When PMnO3 [P4mm] (at 5 GPa) is calculated with GGA-PBEsol, the cell parameter a is 3.673 angstrom, the lattice constant c is 3.776 angstrom, the mass per unit volume is 4.364 g cm⁻³, the average nearest-neighbour interatomic distance is 1.853 angstrom and the average Mn-site bond length (first coordination sphere) is 1.742 angstrom.
When cubic MoMnCo21B6 [F-43m, no. 216] is calculated with GGA-PBE, the cell parameter a is 10.43 angstrom.
We ran GGA-PBEsol on In3AlSb4 [R3m] (+1.5% biaxial strain in the (0001) plane) and found that its cell parameter a is 4.619 angstrom, its lattice constant c is 88.23 angstrom, its mass per unit volume is 5.246 g cm⁻³, its average nearest-neighbour interatomic distance is 2.778 angstrom, its minimum distance from Sb to its nearest neighbors is 2.670 angstrom and its maximum distance from Sb to its first-shell neighbors is 2.834 angstrom.
When triclinic TeSe5 [P1, no. 1] (under uniaxial strain of -3% in the [001] direction) is calculated with GGA-PBEsol, the cell parameter a is 4.081 angstrom, the unit-cell parameter b is 6.681 angstrom, the lattice constant c is 6.468 angstrom, the mass per unit volume is 5.745 g cm⁻³, the average nearest-neighbour interatomic distance is 2.483 angstrom and the minimum distance from Se to its nearest neighbors is 2.441 angstrom.
When orthorhombic HfZrW2P4 [Pmm2, no. 25] (-1.5% equibiaxial strain in (010)) is calculated with r2SCAN meta-GGA, the cell parameter a is 3.223 angstrom, the unit-cell parameter b is 3.445 angstrom, the lattice constant c is 11.44 angstrom, the mass per unit volume is 9.956 g cm⁻³, the average nearest-neighbour interatomic distance is 2.490 angstrom and the minimum distance from W to its nearest neighbors is 2.424 angstrom.
We ran GGA-PBE on monoclinic GeO2 [C2/c, no. 15] and found that its cell parameter a is 9.242 angstrom, its unit-cell parameter b is 5.064 angstrom, its lattice constant c is 9.255 angstrom, its mass per unit volume is 3.498 g cm⁻³, its average nearest-neighbour interatomic distance is 1.751 angstrom and its β angle of the conventional unit cell is 113.5 degrees. In the lab, GeO2 (tetragonal, P42/mnm) shows a density of 6.3 g/cm³.
When orthorhombic PdNi7 [Pmmm, no. 47] is calculated with GGA-PBE, the cell parameter a is 2.559 angstrom, the unit-cell parameter b is 3.515 angstrom, the lattice constant c is 10.23 angstrom, the mass per unit volume is 9.335 g cm⁻³, the average nearest-neighbour interatomic distance is 2.472 angstrom and the minimum distance from Ni to its nearest neighbors is 2.455 angstrom.
We ran GGA-PBE on Y2GaIn2As [Amm2] (at 1 GPa) and found that its cell parameter a is 5.997 angstrom, its unit-cell parameter b is 4.444 angstrom, its lattice constant c is 10.40 angstrom, its mass per unit volume is 6.615 g cm⁻³, its average nearest-neighbour interatomic distance is 2.955 angstrom and its minimum distance from As to its nearest neighbors is 2.959 angstrom.